Calculated properties

When a C atom (in CH3AlCl; bonded to 3 H and Al) of reacted AlMe2Cl (split into CH3AlCl2 (with Cl from the slab, on Cl) and CH3 (on Si)) on Cl-terminated α-cristobalite SiO2(101) (4.9 Cl/nm²) (surface concentration Γ = 0.61 nm⁻²) is calculated with HSE06 ΔSCF on r²SCAN+rVV10 geometries (remark: not checked against measurements; other products may be lower), the shift in C 1s binding energy from that of C bonded to 3 H and Al in gas-phase dimethylaluminum chloride (DMAC) is -0.79 eV.